PBEsol predicts that IrRhAl2 (P3m1) has a Debye temperature ΘD from the average sound velocity of 347.3 K. PBEsol gives ScGaAl2N4 (I-4) a Debye temperature ΘD from the average sound velocity of 647.3 K. PET-OMAD-S (machine-learned potential) gives Li3Ag (Pm-3m) a Debye temperature ΘD from the average sound velocity of 238.6 K. PBEsol+D3 predicts that Ca2AsCl (R-3m) has a Debye temperature ΘD from the average sound velocity of 312.9 K.